Simulation summary

Task: estimate the r2SCAN+rVV10 result for a (10-10) slab of HP-SnPtLa.
Answer: surface formation energy 1.3 J m⁻²

Task: estimate the r2SCAN meta-GGA result for Ni5Fe (#12).
Answer: lowest formation energy of an A_B + B_A antisite defect pair -0.28 eV

Task: estimate the HSEsol result for Zn16Si16Sb31N (P1) (no spin).
Answer: volume per atom 26 Å³ per atom

Q: What does r2SCAN meta-GGA give for FeTcDy (#74)?
A: The formation energy from the elements is -0.1 eV atom⁻¹.

Task: estimate the HSE06 hybrid DFT result for InBiS2 (#11).
Answer: theoretical energy gap 0.2 eV

Task: estimate the r2SCAN meta-GGA result for the (032) surface of Be8Sn7CAs12P4 (P1) (remark: may be polar).
Answer: surface formation energy 0.8 J m⁻²

Task: estimate the r2SCAN meta-GGA result for ZrCuSiAs-type ZnLaAsO.
Answer: net magnetic moment μ 0.0 Bohr magnetons per atom

Task: estimate the r2SCAN meta-GGA result for Nb4Ti3Ba2O18 (#14).
Answer: volume per atom 13 Å³ per atom

Q: What does r2SCAN+rVV10 give for ZrTlTe2 (#164)?
A: The modulus of rigidity is 23 GPa and the tensile modulus is 58 GPa.

Q: What does r2SCAN meta-GGA give for Ni2Zr2Sc (#12)?
A: The modulus of rigidity is 34 GPa and the tensile modulus is 92 GPa.

Task: estimate the r2SCAN meta-GGA result for Zn15RhO16 (Cm) (remark: the magnetic order is undecided).
Answer: largest site-resolved magnetic moment 1.84 μ_B, spontaneous magnetization 0.09 T and energetic preference for ferromagnetism over the lowest-lying alternative ordering -1 meV per magnetic atom

Q: What does r2SCAN meta-GGA give for In3Pt2Y3 (#189)?
A: The theoretical energy gap is 0.0 eV.